We ran r2SCAN+D3(BJ) on C₂HCl₅ in Pnma (pressure: 1 GPa) and found that its electron effective mass is 1.95 m_e. When AlAsSiS in P3m1 is calculated with PBEsol+D3(BJ), the electron effective mass is 0.42 m_e.